Computed values

compound	symmetry	system	theory	remark	result
α-Al2O3	R-3c	Os on Al's site, charge +1, spin 1, about C1 symmetry, nucleus: O with 3 Al at 1.90 to 2.07 Å and 1 Os at 1.98 Å, 1.98 Å from the atom with the most spin	PBEsol on HSE06 geometries	not fully relaxed	isotropic ¹⁷O hyperfine coupling a -1.68 MHz; axial ¹⁷O hyperfine coupling b (A∥ = a + 2b) 3.71 MHz; net spin on the atom (in its Voronoi cell) 0.098 electrons
α-cristobalite SiO2(101) surface with 4.9 single silanol groups per nm²	-	band of the antisymmetric Ru-C stretch of C bonded to O and Ru (one mode per cell) at the reacting site before the step O-Ru(C5H5)(CO)2* + H2O → O-Ru(OH)(CO)2* + CpH (earlier: RuCpEt(CO)2 binds at O-H and loses Et as C2H6), simulation cell of 1.6 nm²	DFT-PBEsol	-	mean length of the stretching bonds 1.854 Å
HZO	Pc, No. 7	complex of fluorine incorporated on the oxygen sublattice and lanthanum incorporated on the zirconium sublattice, polar orthorhombic phase, Hf and Zr in alternate (001) planes, charge -1, spin 1/2, on the O site with 1 Hf and 2 Zr at a mean 2.11 Å, about C1 symmetry, nucleus: O with 2 Hf at 2.13 to 2.19 Å and 2 Zr at 2.14 to 2.17 Å, 2.17 Å from the atom with the most spin	r²SCAN on HSE06 geometries	this charge is never the stable one	quadrupole coupling eQVzz/h of ¹⁷O -0.90 MHz; net spin on the atom (in its Voronoi cell) 0.075 electrons
Si(100)-2×1 fully terminated by H–Si–Si–H dimers	-	reaction Si-H* + Ge(NMe2)4 → Si-Ge(NMe2)3* + HNMe2 (ligand exchange on a hydrogen-ended surface), simulation cell of area 1.18 nm²	r²SCAN+rVV10	its k-points omit Γ, so the gap may be too wide	calculated gap of the thin slab with its surface states (before the step) 1.69 eV; calculated gap of the thin slab with its surface states (after the step, with any gaseous product gone) 1.48 eV